Calculated properties

Crystal & System & Functional & Remark & Pt 4f7/2 core-level binding energy (CLBE, Fermi-level reference, aligned to one measured peak) [eV] & Platinum 4f7/2 core-electron binding energy shift (ΔCEBE) from the same level in the substrate [eV] & Pt 4f7/2 BE shift from the substrate line (initial-state part only) [eV] & Final-state (screening) contribution to the Pt 4f7/2 binding energy shift from the substrate line [eV] \\
\hline
bare Pt(111) & surface Pt atom (bonded to 9 Pt, and to Cl of the adsorbate; 0.1 Å above the adsorbate-free surface's top heavy atom) beside reacted ClF3 (split into ClF (on Pt) and 2 × F (on Pt)), coverage 0.94 per nm² & r²SCAN ΔSCF on r²SCAN+rVV10 geometries & its lab check passed, but had no case like this; other products may be lower & 71.23 & 0.17 & 0.09 & 0.08 \\